First-principles data

Mg<sub>17</sub>Ba<sub>2</sub> (R-3m), DFT-r2SCAN optimised crystal structure by PBEsol + Boltzmann transport with a constant relaxation time (remark: the same calculation in r2SCAN missed its lab check on Hall coefficients for a constant mean free path) => low-field ordinary Hall constant at 295 K for a field applied along the a direction (positive if hole-like) 1.60 ×10⁻¹⁰ m³/C, ordinary weak-field Hall coefficient at 295 K with the field along the c axis (negative for electron-like carriers) 8.18 ×10⁻¹⁰ m³/C, low-field ordinary Hall constant at 295 K, averaged over field directions (positive if hole-like) 3.79 ×10⁻¹⁰ m³/C
Pt<sub>3</sub>Nb (Pmmn), structure optimized with r2SCAN, axes chosen so that b > c > a by LAK + Boltzmann transport with a constant mean free path (remark: the same calculation in r2SCAN missed its lab check; so anisotropic that a polycrystal's value can lie far from the mean) => low-field ordinary Hall constant at 295 K for a field applied along the a direction (positive if hole-like) 2.35 ×10⁻¹⁰ m³/C, initial slope dρ_H/dB of the ordinary Hall resistivity for B ∥ b at 295 K (negative if electron-like) 4.68 ×10⁻¹⁰ m³/C, ordinary weak-field Hall coefficient at 295 K with the field along the c axis (negative for electron-like carriers) 1.73 ×10⁻¹⁰ m³/C, low-field ordinary Hall constant at 295 K, averaged over field directions (positive if hole-like) 2.92 ×10⁻¹⁰ m³/C
Al<sub>2</sub>Ta<sub>3</sub>C (P4<sub>1</sub>32), DFT-r2SCAN optimised crystal structure by LAK + Boltzmann transport with a constant mean free path (remark: the same calculation in r2SCAN missed its lab check) => ordinary R<sub>H</sub> (295 K, B → 0) -13.6 ×10⁻¹⁰ m³/C
Ni<sub>2</sub>LiSi (Fm-3m), DFT-r2SCAN optimised crystal structure by HSE06 + Boltzmann transport with a constant mean free path (remark: the same calculation in r2SCAN missed its lab check) => ordinary R<sub>H</sub> (295 K, B → 0) 0.117 ×10⁻¹⁰ m³/C